First-principles data

Q: What does HSE06 give for trigonal CdZn₃O₄ [No. 156]?
A: The formation energy is -1.4 eV/atom.